Computed values

Task: estimate the PBE result for tetragonal Al4 Mg1 (space group I4/mmm).
Answer: atomic volume 18 Å³/atom

Q: What does PBEsol give for Sn2SiGeO8 (space group Immm) (remark: doubtful: it includes the strain energy of another functional's geometry)?
A: The heat of formation is -1.8 eV atom⁻¹.

Task: estimate the SevenNet-l3i5 (machine-learned potential) result for hexagonal Li2 Nb1 Ni3 O8 (space group P63mc) (ε_biax = -3% in the (0001) plane).
Answer: atomic volume 10 Å³/atom

Q: What does HSE06 give for TaVMoO8 (space group Cm) (+2% uniaxial strain along [001])?
A: The calculated VBM–CBM gap is 2.3 eV.

Task: estimate the PBEsol result for Pb3SiC2 (space group P3m1) (at 0.5 GPa).
Answer: atomic volume 20 Å³/atom

Task: estimate the PBE result for orthorhombic Hf2 O6 Rb1 Sc1 (space group Amm2).
Answer: atomic volume 14 Å³/atom

Task: estimate the HSE06+D3(BJ) result for a 2D form of Ge1 Sn1 Te4 (remark: doubtful: this k-mesh is coarse for a metal).
Answer: vacuum work function 5.2 eV

Task: estimate the PBEsol result for a sheet of Fe2SbPSe6 (+6% biaxial strain in its plane).
Answer: average nearest-neighbour interatomic distance 2.369 angstrom, thickness excluding van der Waals radii 3.090 angstrom, d_min(Sb–first shell) 2.544 angstrom and longest center-to-vertex distance in the Sb coordination polyhedron 2.800 angstrom